First-principles data

Crystal & Case & Theory & Remark & log k (base 10, s⁻¹), 100 °C & log k (base 10, s⁻¹), 200 °C & log k (base 10, s⁻¹), 300 °C & log k (base 10, s⁻¹), 400 °C \\
\hline
a-SiO$_2$ with 4.1 OH/nm² & reaction O-H* + O-VO(OiPr)2* → (O)2VO(OiPr)* + iPrOH (later ligand exchange; following O-H* + VO(OiPr)3 → O-VO(OiPr)2* + iPrOH; the grafted V is bonded to one O of the surface), periodic surface cell, 1.45 nm² & transition-state theory on rev-vdW-DF2//r2SCAN+rVV10 & r2SCAN+rVV10 missed its lab check on barriers; one patch of a glass that a learned potential made; the products lie above the transition state & 4.5 & 6.1 & 7.1 & 7.8 \\